{"compound": "gaseous HfF4(thf)", "system": "name: tetrafluoro(tetrahydrofuran)hafnium", "method": "ωB97M-V//ωB97X-D3(BJ)", "remark": "the ion is at best metastable", "Hf 6s weight in the excess-electron MO of the relaxed anion [%]": 42, "Hf 5d weight in the excess-electron MO of the relaxed anion [%]": 38, "fraction of the excess-electron orbital not spanned by the occupied free-atom shells at the anion equilibrium geometry [%]": 14, "root-mean-square orbital radius r_rms of the excess electron (relaxed anion) [Å]": 1.9}
{"compound": "Rh(111) at a terrace loading of 1.0 Br/nm²", "system": "etch step *Rh + *Br → RhBr(g) (the Rh is an adatom, and takes Br from the terrace), cell area 0.99 nm²", "method": "r2SCAN+rVV10", "remark": "r2SCAN+rVV10's magnetism here may be an artefact; the open-shell product is less sure", "zero-point correction to the reaction energy to the separated products [eV]": -0.03}
{"compound": "the reaction ZrI2* → ZrI* + I* on Si-terminated ZrSi2(021) (axes c < a < b)", "method": "rev-vdW-DF2", "TS Zr···I distance (bond cleavage) [Å]": 3.19, "ν_imag of the transition state (magnitude, slab frozen) [1/cm]": 31, "Q_ads^TS (Bader, net) [e]": 0.39, "ZPVE correction to the forward barrier height [eV]": -0.01}
{"compound": "Mn at the Σ5 (310)[001] symmetric tilt grain boundary in fcc Ir", "system": "one solute atom per 0.94 nm²", "method": "RPBE", "remark": "only its sign in r2SCAN was checked against measurements", "Δ(2γ_int) per solute atom in the Rice-Wang model, solute at its most stable site on either fracture surface (negative = embrittling) [eV]": -0.46}
{"compound": "amorphous InGaZnO4", "system": "In atom (bonded to 6 O; 3.96 Å from the defect) at an O vacancy holding one H (charge -1; as H on metal; the missing O was bonded to 1 In, 1 Ga and 1 Zn; nearest metals Ga at 1.4 Å, In at 1.7 Å, Zn at 2.2 Å, Zn at 3.3 Å and In at 3.5 Å)", "method": "DFT (r2SCAN)", "remark": "such values missed their lab check, which had only other elements; a learned potential made the glass; metals trap two of the electrons, and in HSE06 such forms are almost never as stable as charge +1", "¹¹⁵In nuclear quadrupole coupling constant (C_Q) [MHz]": -146, "ηQ": 0.74}
{"compound": "the gas-phase dissociation CoCp(C2H4)2 → CoCp(C2H4) + C2H4", "method": "B2GP-PLYP-D3(BJ)//ωB97X-D3(BJ)", "remark": "not checked against measurements; the double hybrid and the other functionals disagree; spin-contaminated", "dissociation energy at 0 K [eV]": 2.11}
{"compound": "NiH(tmeda)Cl + SiH₃SiH₂Cl product channel of the gas-phase Ni(tmeda)Cl₂ + Si₂H₆ reaction", "system": "tmeda: tetramethylethylenediamine", "method": "PBE0-D3(BJ)//ωB97X-D3(BJ)", "remark": "not checked against measurements; a ground state's spin is unsure", "enthalpy of reaction at 298 K [kJ/mol]": 84.0}
{"compound": "reactant complex of the gas-phase reaction Al(CH3CH(CH3)O)(CH3)2 + SiH3NHSiH3 → Al(CH3CH(CH3)O)(N(SiH3)2)(CH3) + CH4", "system": "singlet; second reactant: a molecular model of an imide bridge; surface modeled: silicon nitride", "method": "ωB97X-D3(BJ)", "d(H–C) for the bond formed by the reaction [Å]": 3.12, "Mayer bond order for the hydrogen–carbon bond established in the course of the reaction": 0.00}
{"compound": "gas-phase reaction SiH3(nBu) → SiH3 + nBu", "method": "a collision-limit estimate on ωB97M(2)//PBE0-D3(BJ)", "remark": "not checked against measurements", "log10 of an upper bound on the high-pressure rate constant in s⁻¹ at 200 °C": -20.7, "log10 of an upper bound on the high-pressure rate constant in s⁻¹ at 300 °C": -13.7, "log10 of an upper bound on the high-pressure rate constant in s⁻¹ at 400 °C": -8.8}
{"compound": "Be-doped polar orthorhombic ZrO₂ (Pca2₁) with Be on 3.12% of cation sites and charge-compensating vacancies on 1.56% of O sites", "system": "(111) layer strained biaxially by 0%, random alloy modelled by a single Zr₃₁BeO₆₃ SQS, no domain walls, long axis as 1 and polarization direction as 3, fluorite taken as the nonpolar reference", "method": "DFT (r2SCAN)", "remark": "not checked against measurements; functionals disagree widely", "e33 [C/m2]": -2.21}
{"compound": "freestanding (100)-oriented ZrO₂ thin film 6 cation layers thick, cut from the ferroelectric orthorhombic Pca2_1 phase", "system": "polar axis c, 1×2 cell, bare, doped with 1 Al for Zr and 1 interstitial H per 51 Å² cell, dopants in the middle layers", "method": "LDA on r2SCAN+rVV10 geometries", "remark": "not checked against measurements; the doped film is only metastable", "Al doping energy ΔE with uptake of corundum Al2O3 and H₂O and release of m-ZrO₂ [eV per Al]": 0.503, "size of the change in the vacuum-level discontinuity caused by doping [eV]": 0.07}
{"compound": "bare RuAl (110) substrate", "system": "surface Ru atom (bonded to 6 Al and 4 Ru, and to Zn of the adsorbate; level with the adsorbate-free surface's top heavy atom; one of 2 alike) beside reacted ZnMe2 (split into CH3Zn (on Ru) and CH3 (on Al and Ru)), coverage = 1.00/nm2", "method": "r2SCAN ΔSCF on r2SCAN+rVV10 geometries", "remark": "its lab check passed, but had no case like this; other products may be lower", "XPS chemical shift of Ru 3d5/2 from the substrate component [eV]": -0.10, "ΔBE_initial(Ru 3d5/2) vs. substrate peak [eV]": -0.01, "ΔBE_final(Ru 3d5/2) vs. substrate peak [eV]": -0.09}
{"compound": "pristine Mo(110)", "system": "reaction MoO2Cl2 → MoOCl2* + O* at a full inhibitor layer of CF3COOH (bound by CF3COOH → C2OF3* + O* + ½ H2; 3.9 per nm²), supercell area of 1.54 nm²", "method": "r2SCAN+rVV10", "remark": "not checked against measurements; its electronic state is in doubt", "ΔETS (vs. separated reactants) [eV]": -1.57, "activation energy Ea referenced to the adsorbed state [eV]": 0.36, "transition-state energy difference between the inhibited and uninhibited surfaces (inhibited − uninhibited, each at its best site) [eV]": 3.59}
{"compound": "polar orthorhombic Hf₀.₅Zr₀.₅O₂ with Si substituting for 6.25% of the cations", "system": "εxx = εyy = -1% referred to the polar phase's (001) plane, this phase's own lowest-energy orientation, one SQS realization, Hf₁₅Zr₁₅Si₂O₆₄", "method": "DFT (PBEsol)", "remark": "not checked against measurements; the monoclinic phase is strongly distorted", "energy relative to the monoclinic film [meV per formula unit]": 31.6}
{"compound": "substitutional nitrogen impurity (N_O) in amorphous In-Ga-Zn-O of composition In:Ga:Zn = 3:1:1", "system": "mean value over the sites", "method": "DFT (r2SCAN)", "remark": "a learned potential made the glass; not checked against measurements, and a related check on crystals missed", "(+1/-1) thermodynamic transition level above the valence band edge [eV]": 0.81}
{"compound": "a-InGaZnO (In:Ga:Zn = 10:1:1)", "system": "O atom (bonded to 3 In; 2.51 Å from the defect) (the lower in coupling of 2 such) at an O vacancy holding two H (charge 0; as two H on metals; the missing O was bonded to 3 In; nearest metals In at 1.7 Å, In at 2.3 Å, In at 2.3 Å, In at 3.1 Å and In at 3.6 Å)", "method": "LAK on r2SCAN geometries", "remark": "such values missed their lab check; a learned potential made the glass", "¹⁷O C_Q [MHz]": 3.74}
{"compound": "a-Ir₂₀Si₈₀", "system": "liquid-quenched, without atomic vibrations", "method": "r2SCAN + Kubo-Greenwood on PBEsol geometries", "remark": "this method missed its lab check on glasses; the true value may be far higher, owing to localization; such Si-rich glasses come out far too low; not fully relaxed; a learned potential made the glass", "residual resistivity [μΩ-cm]": 365}
{"compound": "PtAl2", "space_group": "Fm-3m", "system": "fluorite-type structure, in tension along [110], other stresses relaxed", "method": "DFT (r2SCAN)", "lateral strain ε_lat parallel to [001] at 15% axial extension [%]": -3.5, "lateral strain ε_lat parallel to [001] at 17.5% axial extension [%]": -3.7}
{"compound": "Zr on W's site beside O on Se's site in free-standing monolayer 2H-WSe2", "method": "hybrid DFT (HSE06)", "remark": "depends on the cell's size; such values missed their lab check", "(+1/0) thermodynamic transition level above the valence band edge [eV]": -0.15, "(+1/0) thermodynamic transition level below the conduction band edge [eV]": 2.23, "charge-state transition energy E(+1/0) on the absolute vacuum scale [eV]": -5.63}
{"compound": "gas-phase dissociative electron attachment e⁻ + SH(NEt2) → SH + NEt2⁻", "method": "r2SCAN-D4//ωB97X-D3(BJ)", "remark": "not checked against measurements", "thermochemical threshold Eth(0 K) [eV]": 1.64}
{"compound": "gaseous IrO2H2⁻", "system": "triplet, anion of: dihydridodioxoiridium", "method": "PBE0-D3(BJ)//ωB97X-D3(BJ)", "remark": "a ground state's spin is unsure", "relative electronic energy of the singlet (triplet = 0) [eV]": 0.17}
{"compound": "amorphous In-Ga-Zn oxide (In:Ga:Zn = 1:3:2)", "system": "O atom (bonded to 1 Ga and 2 Zn at 1.81 to 2.02 Å), defect-free, quenched sample 3", "method": "LAK on r2SCAN geometries", "remark": "such values missed their lab check; a learned potential made the glass", "¹⁷O C_Q [MHz]": 3.19}
{"compound": "H:Si(111) surface", "system": "reaction AsH3(g) + H* → AsH2* + H2(g) (exchange with a surface group; the two bonds swap partners) at a surface Si atom, simulation cell of area 1.15 nm²", "method": "RPBE//r2SCAN+rVV10", "remark": "not checked against measurements", "binding energy of the reactant to the surface (negative if bound) [eV]": 0.08, "reaction energy from separated reactants to separated products [eV]": -0.14, "ΔE (separated reactants → adsorbed products, before desorption) [eV]": -0.12, "desorption energy E_des of the gaseous product [eV]": -0.02}
{"compound": "beta-N₄Si₃", "system": "Mg_Si-Hᵢ associate, charge -1, C1 symmetry, atom: the defect's H, with 1 N as neighbours", "method": "DFT (r2SCAN)", "remark": "further local modes may be missing", "highest single-atom vibrational wavenumber with all other atoms frozen [1/cm]": 2849, "middle principal Einstein frequency of the atom with the rest of the lattice held fixed [1/cm]": 1331, "lowest vibrational wavenumber from the single-atom partial Hessian (all other atoms frozen) [1/cm]": 1033}